Calculated properties

| Formula | Space group | Functional | Result |
|---|---|---|---|
| F6NaPbRb2 | I4/m | r²SCAN | shortest Pb–F bond length 2.23 angstrom; shortest Na–F bond length 2.26 angstrom; shortest Rb–F bond length 2.92 angstrom |
| Au2BiSi | R-3m | r²SCAN | electron occupation of the 5d subshell per gold atom 9.6; E_F-referenced center of mass of the occupied Au 5d partial DOS -5.21 eV; electron occupation of the 3p subshell per silicon atom 2.9; E_F-referenced center of mass of the occupied Si 3p partial DOS -4.09 eV; electron occupation of the 6s subshell per bismuth atom 1.9; E_F-referenced center of mass of the occupied Bi 6s partial DOS -11.03 eV |
| BiNi2Se3 | P-3m1 | r²SCAN | Bi-6s N(E_F) per eV per Bi atom 0.010; Bi-6p N(E_F) per eV per Bi atom 0.75; Ni-3d N(E_F) per eV per Ni atom 0.46; Se-4p N(E_F) per eV per Se atom 0.25 |
| Al2S6SnSr | C2/c | r2SCAN+rVV10 | ∂E_g/∂p 22.7 meV/GPa; computed dE_g/d ln V -1.27 eV; computed logarithmic volume derivative of the minimum direct bandgap -0.76 eV; bulk modulus (K) 56.1 GPa |
| Mg2Ag2Au5 | P-1 | r²SCAN | principal EFG component V_zz at the Mg site 0.33 ×10²¹ V/m²; electric field gradient asymmetry η at the magnesium nucleus 0.38; magnitude of the Mg quadrupole coupling constant 1.59 MHz; highest ν_NQR(Mg) 0.465 MHz; principal EFG component V_zz at the Ag site -2.82 ×10²¹ V/m²; electric field gradient asymmetry η at the silver nucleus 0.40 |
| AcCFN2 | P21/m | r²SCAN | conduction-band density-of-states effective mass 0.94 m₀; N_C (300 K) 2.3e+19 cm^-3; energy difference between the first and second conduction bands 1.08 eV; m_h 1.2 m₀; DOS effective mass m*_DOS (holes) 1.5 m₀; hole effective density of states (Nv) at 300 K 4.8e+19 cm^-3 |
| Au5Ca3Ga6 | Pmmn | r²SCAN | worst-axis resistivity scaling figure of merit ρ_0 × λ 35.6 ×10⁻¹⁶ Ω m² |
| GaSrZn | Imm2 | r²SCAN | worst-axis resistivity scaling figure of merit ρ_0 × λ 27.0 ×10⁻¹⁶ Ω m² |
| C20H20AsF6O4S8 | P-1 | r2SCAN+rVV10 | principal EFG component V_zz at the As site 0.97 ×10²¹ V/m²; electric field gradient asymmetry η at the arsenic nucleus 0.58; magnitude of the As quadrupole coupling constant 7.26 MHz; highest ν_NQR(As) 3.83 MHz |
| Ag8STe2 | C2/m | r²SCAN | worst-axis resistivity scaling figure of merit ρ_0 × λ 42.7 ×10⁻¹⁶ Ω m² |
| C26H16N8O4 | P-1 | HSE | computed band gap 2.15 eV |
| Ca2Na3O6Pu | C2/m | r2SCAN+U | average QTAIM charge of Na 0.87 e; average QTAIM charge of Ca 1.54 e; average QTAIM charge of Pu 2.49 e; average QTAIM charge of O -1.36 e |
| Cs2I6LiV | C2/m | r2SCAN+U+rVV10 | shortest V–I bond length 2.79 angstrom; shortest Li–I bond length 2.91 angstrom; shortest Cs–I bond length 4.02 angstrom |
| rubidium difluoroiodate | Pca21 | r²SCAN | average QTAIM charge of Rb 0.92 e; average QTAIM charge of I 2.82 e; average QTAIM charge of O -1.14 e; average QTAIM charge of F -0.73 e |
| Bi5Ga2In5 | C2/m | r2SCAN+rVV10 | interband imaginary permittivity ε″ at 3 eV 14; interband imaginary permittivity ε″ at 5 eV 3.7 |
| GaRu5Y6 | Immm | r²SCAN | computed band gap 0.00 eV |
| SrPdF4 | I4/mcm | r²SCAN | electron occupation of the 4d subshell per palladium atom 8.4; mean energy of the filled palladium 4d states measured from the valence band edge -1.28 eV; electron occupation of the 2p subshell per fluorine atom 5.7; mean energy of the filled fluorine 2p states measured from the valence band edge -4.31 eV |
| ordered Rb0.5Li0.5MnCl3 | C2/c | r2SCAN+U+rVV10 | mean atomic volume 28.1 Å^3/atom |
| TaZn3Zr4 | P4/mmm | r²SCAN | shortest Zr–Zn bond length 2.88 angstrom; shortest Zr–Ta bond length 2.97 angstrom |
| potassium tetracyanopalladate | P21/c | r²SCAN | elastic stiffness C44 5.8 GPa; elastic stiffness C55 3.6 GPa; elastic stiffness C66 4.8 GPa; elastic stiffness C15 -1.9 GPa; elastic stiffness C25 -2.5 GPa; elastic stiffness C35 -2.6 GPa |
| Hf2Co2Ir2ZnAl | P-4m2 | r²SCAN | K_0 191 GPa |
| TaCuGaAl | Pmmm | r²SCAN | G-modulus 93.3 GPa; elastic modulus 234 GPa; ν 0.25; theoretical density 9.72 g/cm3; bulk modulus (K) 159 GPa; universal elastic anisotropy (A_U) 0.06 |
| P2S6Sr | C2/c | r2SCAN+rVV10 | ΔH_f -0.73 eV/atom |
| Al4BaLa | F-43m | r²SCAN | average Bader volume of Ba 25.2 Å³; average Bader volume of La 24.6 Å³; average Bader volume of Al 23.1 Å³ |